First-principles data

Calculations on orthorhombic La-Ga-Al compound La3Ga3Al2 (No. 63) with DFT (r2SCAN) yield a resistivity times mean free path along worst axis of 43.2 ×10⁻¹⁶ Ω m².
Calculations on Ca2Pd4AgGa3 (P-4m2) with DFT (r2SCAN) yield a resistivity times mean free path along worst axis of 16.3 ×10⁻¹⁶ Ω m².
With DFT (r2SCAN), we obtain for Au5In (C2/m) a resistivity times mean free path along worst axis of 9.88 ×10⁻¹⁶ Ω m².
Calculations on rhombohedral copper germanide (Cu5Ge2) (No. 160) with DFT (r2SCAN) yield a resistivity times mean free path along worst axis of 9.57 ×10⁻¹⁶ Ω m².